rock salt-type GaN:Mg,Si (12.5% Mg, 12.5% Si, relative to all cations), zero stress, one Ga36Mg6Si6N48 special quasirandom structure (SQS) by DFT (r2SCAN) (remark: not checked against measurements) => lattice constant a 4.197 Å
silicon (100) surface, 2×1 dimer reconstruction, with one hydrogen atom on each dimer atom, reaction Hacac → C5H8O2* (in which the surface's Si-Si bond parts; Hacac = acetylacetone (enol)), 1.18 nm² surface unit cell by HSE06-D3(BJ)//r2SCAN+rVV10 (remark: r2SCAN+rVV10 missed its lab check on barriers) => energy barrier with respect to the adsorbed state 1.47 eV, saddle-point energy relative to the isolated reactants 1.04 eV